Sr3PbI8 (space group P-1) was studied in r²SCAN, where its magnetic moment per atom equals 0.0 μB/atom.